Calculated properties

bare Mo(110), surface Mo atom (bonded to 10 Mo, and to Cl of the adsorbate; 0.1 Å above the adsorbate-free surface's top heavy atom; one of 4 alike) beside intact adsorbed TaCl5, coverage 0.89 per nm² / r2SCAN+rVV10 (remark: at best metastable, as a reacted form is lower) / smallest bonded Mo–Mo distance: 2.64 Å / max. Mo-Mo bond distance: 3.19 Å / Mo(surface)-Cl(adsorbate) bond distance: 2.75 Å